1. ordered Hg<sub>0.75</sub>Zn<sub>0.25</sub>Se<sub>0.25</sub>S<sub>0.25</sub>Te<sub>0.5</sub> (space group Amm2): HSE06 calculated band gap 0.33 eV
2. ZnCu<sub>2</sub>GeTe<sub>2</sub>Se<sub>2</sub> (space group P1): r²SCAN highest zone-centre vibration of the computed cell 238.0 cm⁻¹, energy of mixing from Cu2ZnGeTe4 and Cu2ZnGeSe4 in the I-4 structure 12.71 meV/atom
3. VNbZr<sub>2</sub>N<sub>4</sub> (space group Pmm2): r²SCAN phonon-limited resistivity at 300 K 52.7 μΩ cm
4. RhRuSr<sub>2</sub>Si<sub>2</sub> (space group P-4m2): PET-MAD-S 1.6 (machine-learned potential) shear modulus (Hill average) 43.11 GPa, Young's modulus (Hill average) 101.2 GPa, elastic constant C11 149.1 GPa, elastic constant C12 40.13 GPa, elastic constant C13 23.39 GPa, elastic constant C33 54.62 GPa